When a (100)-oriented surface of Tl2Na3Br5 (C2/m) (18.9 Å film) is calculated with DFT-LDA, the calculated band gap is 3.12 eV.